calcium strontium hafnium oxide (Ca₂SrHf₂O₇) (#139) was studied in MACE-MPA-0 (machine-learned potential), where its atomic volume equals 14.3 Å³/atom. Sr2SF2 (P-3m1) was studied in WC, where its calculated E_g equals 3.45 eV. Within DFT (PBEsol), the Ca-La-Ag-Cu compound CaLaAgCu (#216) is found to have a lowest optical-branch frequency at the BZ center (negative for an imaginary mode) of 60.84 cm-1, an e-ph coupling constant of 0.439 and an electronic mean free path at T = 300 K of 5.365 nm. Within DFT-LDA, Y₄Te₃S₄ (#12) (+3.6% shear deformation between [100] and [010]) is found to have an elastic strain energy of 3.054 meV per atom and a shearing stress of 1.052 GPa.